First-principles data

compound, space group, method, remark, directional harmonic mean hole mass ⟨1/mh*⟩⁻¹ [m_e]
In5GaPAs5, Cm, r2SCAN, doubtful: the gap is so narrow that the bands may be inverted, 0.066